First-principles data

r²SCAN+rVV10 on rev-vdW-DF2 geometries predicts that an ordered monolayer of the sulfonic acid C12H26O3S (R-SO3H → RSO3* + ½ H2, R = dodecyl) on bare RuAl(110) surface (packing density 3.99 molecules/nm², 1 per supercell) (remark: this kind of calculation missed its lab check; r2SCAN+rVV10's magnetism here may be an artefact; such changes were mostly too negative) has a change in work function on coating of -2.52 eV.
rev-vdW-DF2 predicts that an ordered monolayer of the amine C8H19N (R-NH2 → RNH2*, R = octyl) on bare (001)-oriented monoclinic ZrO₂ surface (packing density 2.48 molecules/nm², 2 per supercell) (remark: this kind of calculation missed its lab check; such changes were mostly too negative; the surface may rebuild to a lower form; includes a rearrangement of the surface) has a change in work function on coating (the step in the vacuum level, with no band bending) of -1.59 eV.
BEEF-vdW on rev-vdW-DF2 geometries predicts that an ordered monolayer of the amine C4H11N (R-NH2 → RNH2*, R = butyl) on uncoated θ-TaN(0001) whose outermost layer is Ta (packing density 3.84 molecules/nm², 2 per supercell) (remark: this kind of calculation missed its lab check; such changes were mostly too negative) has a change in work function on coating of -2.54 eV.
optB88-vdW on rev-vdW-DF2 geometries gives an ordered monolayer of the sulfonic acid C18H38O3S (R-SO3H → RSO3* + H*, R = octadecyl, H* on a surface anion) on bare tetragonal SrTiO3(001), SrO-ended (packing density 4.95 molecules/nm², 3 per supercell) (remark: this kind of calculation missed its lab check; such changes were mostly too negative) a change in work function on coating (the step in the vacuum level, with no band bending) of 1.98 eV.
r²SCAN+rVV10 on rev-vdW-DF2 geometries predicts that an ordered monolayer of the thiol C8H18S (R-SH → RS* + H*, R = octyl, H* on a surface anion) on bare rutile GeO2(110) (2.8 molecules per nm², 1 per cell) (remark: this kind of calculation missed its lab check; sensitive to the slab's thickness; such changes were mostly too negative) has a change in work function on coating (the step in the vacuum level, with no band bending) of -1.80 eV.
BEEF-vdW on rev-vdW-DF2 geometries gives an ordered monolayer of the phosphonic acid C11H23O3P (R-PO(OH)2 → RPO3H* + ½ H2, R = undec-10-enyl) on unmodified aluminum (111) (packing density 3.63 molecules/nm², 1 per supercell) (remark: this kind of calculation missed its lab check; such changes were mostly too negative; a thicker slab binds a little more weakly) a change in work function on coating of -1.44 eV.
BEEF-vdW on rev-vdW-DF2 geometries predicts that an ordered monolayer of the carboxylic acid C12H24O2 (R-COOH → RCOO* + ½ H2, R = undecyl) on bare NiAl(110) surface (packing density 4.33 molecules/nm², 1 per supercell) (remark: this kind of calculation missed its lab check; such changes were mostly too negative) has a change in work function on coating of -1.66 eV.
r²SCAN+rVV10 on rev-vdW-DF2 geometries predicts that an ordered monolayer of the thiol C11H22S (R-SH → RS* + ½ H2, R = undec-10-enyl) on unmodified cobalt (0001) (packing density 3.81 molecules/nm², 1 per supercell) (remark: this kind of calculation missed its lab check; such changes were mostly too negative) has a change in work function on coating of -1.74 eV.
optB88-vdW on rev-vdW-DF2 geometries predicts that an ordered monolayer of C6H6O (R-OH → RO* + ½ H2, R = phenyl) on bare W(110) (3.54 molecules per nm², 1 per cell) (remark: this kind of calculation missed its lab check; such changes were mostly too negative; noisy by about 0.05 eV) has a change in work function on coating of -1.07 eV.
BEEF-vdW on rev-vdW-DF2 geometries gives an ordered monolayer of the thiol C6HF5S (R-SH → RS* + ½ H2, R = pentafluorophenyl) on unmodified tantalum (110) (packing density 4.35 molecules/nm², 2 per supercell) (remark: this kind of calculation missed its lab check; such changes were mostly too negative) a change in work function on coating of -0.09 eV.
rev-vdW-DF2 gives an ordered monolayer of the amine C12H27N (R-NH2 → RNH2*, R = dodecyl) on bare hexagonal La2O3(0001) (3.74 molecules per nm², 2 per cell) (remark: this kind of calculation missed its lab check; such changes were mostly too negative) a change in work function on coating (the step in the vacuum level, with no band bending) of -1.14 eV.
optB88-vdW on rev-vdW-DF2 geometries gives an ordered monolayer of the thiol C11H25NS (R-SH → RS* + H*, R = 11-aminoundecyl, H* on a surface anion) on unpassivated (110) face of rutile-structured TiO₂ (packing density 2.61 molecules/nm², 1 per supercell) (remark: this kind of calculation missed its lab check; sensitive to the slab's thickness; such changes were mostly too negative) a change in work function on coating (the step in the vacuum level, with no band bending) of -1.43 eV.
optB88-vdW on rev-vdW-DF2 geometries gives an ordered monolayer of the amine C18H39N (R-NH2 → RNH2*, R = octadecyl) on unmodified ruthenium (0001) (packing density 4.54 molecules/nm², 2 per supercell) (remark: this kind of calculation missed its lab check; such changes were mostly too negative; noisy by about 0.05 eV) a change in work function on coating of -3.02 eV.
r²SCAN+rVV10 on rev-vdW-DF2 geometries predicts that an ordered monolayer of the phosphonic acid C6H6F9O3P (R-PO(OH)2 → RPO3H* + H*, R = 1H,1H,2H,2H-perfluorohexyl, H* on a surface anion) on bare monoclinic HfO2(001) (3.79 molecules per nm², 1 per cell) (remark: this kind of calculation missed its lab check; such changes were mostly too negative; the surface may rebuild to a lower form) has a change in work function on coating (the step in the vacuum level, with no band bending) of 0.14 eV.
rev-vdW-DF2 gives an ordered monolayer of the thiol C7H8S (R-SH → RS* + H*, R = benzyl, H* on a surface anion) on unpassivated (110) face of rutile-structured SnO₂ (packing density 2.33 molecules/nm², 1 per supercell) (remark: this kind of calculation missed its lab check; sensitive to the slab's thickness; such changes were mostly too negative) a change in work function on coating (the step in the vacuum level, with no band bending) of -0.93 eV.
BEEF-vdW on rev-vdW-DF2 geometries gives an ordered monolayer of the thiol C11H24S (R-SH → RS* + ½ H2, R = undecyl) on unmodified rhodium (111) (packing density 4.02 molecules/nm², 1 per supercell) (remark: this kind of calculation missed its lab check; such changes were mostly too negative) a change in work function on coating of -1.41 eV.
BEEF-vdW on rev-vdW-DF2 geometries gives an ordered monolayer of the phosphonic acid C6H6F9O3P (R-PO(OH)2 → RPO3H* + ½ H2, R = 1H,1H,2H,2H-perfluorohexyl) on bare Cu(100) (3.16 molecules per nm², 1 per cell) (remark: this kind of calculation missed its lab check; such changes were mostly too negative) a change in work function on coating of -0.22 eV.
rev-vdW-DF2 predicts that an ordered monolayer of the thiol C6H6S (R-SH → RS* + H*, R = phenyl, H* on a surface anion) on bare α-Al₂O₃(1-102) slab (packing density 4.11 molecules/nm², 2 per supercell) (remark: this kind of calculation missed its lab check; such changes were mostly too negative) has a change in work function on coating (the step in the vacuum level, with no band bending) of 0.31 eV.
r²SCAN+rVV10 on rev-vdW-DF2 geometries predicts that an ordered monolayer of the carboxylic acid C11H5F17O2 (R-COOH → RCOO* + ½ H2, R = 1H,1H,2H,2H-perfluorodecyl) on unmodified titanium (0001) (packing density 2.69 molecules/nm², 1 per supercell) (remark: this kind of calculation missed its lab check; r2SCAN+rVV10's magnetism here may be an artefact; such changes were mostly too negative; a carboxylate has bent over, and binds through its carbon too; without spin, though the layer may be magnetic) has a change in work function on coating of -1.09 eV.
r²SCAN+rVV10 on rev-vdW-DF2 geometries gives an ordered monolayer of the alkyne C8H6 (R-C≡CH → RCC* + ½ H2, R = phenyl) on unmodified nickel (111) (packing density 3.21 molecules/nm², 1 per supercell) (remark: this kind of calculation missed its lab check; such changes were mostly too negative) a change in work function on coating of -1.06 eV.
r²SCAN+rVV10 on rev-vdW-DF2 geometries gives an ordered monolayer of the amine C12H27N (R-NH2 → RNH2*, R = dodecyl) on bare GaN(10-10) surface (packing density 4.06 molecules/nm², 2 per supercell) (remark: this kind of calculation missed its lab check; such changes were mostly too negative; protons moved, so the layer isn't quite the equation's product) a change in work function on coating (the step in the vacuum level, with no band bending) of -1.80 eV.
r²SCAN+rVV10 on rev-vdW-DF2 geometries predicts that an ordered monolayer of the alcohol C4H10O (R-OH → RO* + ½ H2, R = butyl) on unmodified platinum (111) (packing density 5 molecules/nm², 1 per supercell) (remark: this kind of calculation missed its lab check; such changes were mostly too negative) has a change in work function on coating of -1.23 eV.
BEEF-vdW on rev-vdW-DF2 geometries predicts that an ordered monolayer of the alkyne C20H38 (R-C≡CH → RCC* + ½ H2, R = octadecyl) on bare Ag(111) (4.63 molecules per nm², 1 per cell) (remark: this kind of calculation missed its lab check; such changes were mostly too negative) has a change in work function on coating of -1.41 eV.
optB88-vdW on rev-vdW-DF2 geometries gives an ordered monolayer of the thiol C11H22S (R-SH → RS* + ½ H2, R = undec-10-enyl) on unmodified gold (111) (packing density 4.58 molecules/nm², 1 per supercell) (remark: this kind of calculation missed its lab check; without the metal adatoms that real thiolates bind; such changes were mostly too negative; noisy by about 0.05 eV; without the herringbone reconstruction) a change in work function on coating of -1.21 eV.
rev-vdW-DF2 gives an ordered monolayer of the silanetriol C4H12O3Si (O-H* + R-Si(OH)3 → O-Si(OH)2R* + H2O, R = butyl) on α-quartz SiO2(10-10) with 7.6 vicinal silanols per nm² (3.82 molecules per nm², 1 per cell) (remark: this kind of calculation missed its lab check; such changes were mostly too negative; the silanes aren't cross-linked) a change in work function on coating (the step in the vacuum level, with no band bending) of -0.31 eV.
optB88-vdW on rev-vdW-DF2 geometries gives an ordered monolayer of the alkyne C8H6 (Si-H* + R-C≡CH → Si-CH=CHR*, R = phenyl) on hydrogen-terminated silicon (110) surface with a single hydrogen atom on every outermost silicon atom (packing density 3.19 molecules/nm², 2 per supercell) (remark: this kind of calculation missed its lab check; such changes were mostly too negative) a change in work function on coating (the step in the vacuum level, with no band bending) of -0.67 eV.
BEEF-vdW on rev-vdW-DF2 geometries predicts that an ordered monolayer of the alcohol C4H10O (R-OH → RO* + H*, R = butyl, H* on a surface anion) on bare RuO₂(110) surface (packing density 2.55 molecules/nm², 1 per supercell) (remark: this kind of calculation missed its lab check; r2SCAN+rVV10's magnetism here may be an artefact; such changes were mostly too negative; without spin, though the layer may be magnetic) has a change in work function on coating of -0.86 eV.
r²SCAN+rVV10 on rev-vdW-DF2 geometries gives an ordered monolayer of the alcohol C12H26O (R-OH → RO* + H*, R = dodecyl, H* on a surface anion) on clean wurtzite ZnO(10-10) (packing density 4.47 molecules/nm², 3 per supercell) (remark: this kind of calculation missed its lab check; such changes were mostly too negative; protons moved, so the layer isn't quite the equation's product) a change in work function on coating (the step in the vacuum level, with no band bending) of -0.90 eV.
BEEF-vdW on rev-vdW-DF2 geometries predicts that an ordered monolayer of the alcohol C8H18O (R-OH → RO* + ½ H2, R = octyl) on bare TiN(100) surface (packing density 3.2 molecules/nm², 2 per supercell) (remark: this kind of calculation missed its lab check; such changes were mostly too negative) has a change in work function on coating of 0.44 eV.
optB88-vdW on rev-vdW-DF2 geometries gives an ordered monolayer of the carboxylic acid C13H10O2 (R-COOH → RCOO* + ½ H2, R = biphenyl-4-yl) on unmodified iridium (111) (packing density 4.49 molecules/nm², 2 per supercell) (remark: this kind of calculation missed its lab check; such changes were mostly too negative; noisy by about 0.05 eV) a change in work function on coating of -2.42 eV.
BEEF-vdW on rev-vdW-DF2 geometries predicts that an ordered monolayer of the phosphonic acid C12H27O3P (R-PO(OH)2 → RPO3H* + H*, R = dodecyl, H* on a surface anion) on bare AlN(10-10) surface (packing density 2.59 molecules/nm², 2 per supercell) (remark: this kind of calculation missed its lab check; such changes were mostly too negative; protons moved, so the layer isn't quite the equation's product) has a change in work function on coating (the step in the vacuum level, with no band bending) of 1.28 eV.
r²SCAN+rVV10 on rev-vdW-DF2 geometries gives an ordered monolayer of the carboxylic acid C12H22O2 (R-COOH → RCOO* + ½ H2, R = undec-10-enyl) on unmodified molybdenum (110) (packing density 3.58 molecules/nm², 1 per supercell) (remark: this kind of calculation missed its lab check; such changes were mostly too negative; a carboxylate has bent over, and binds through its carbon too) a change in work function on coating of -0.65 eV.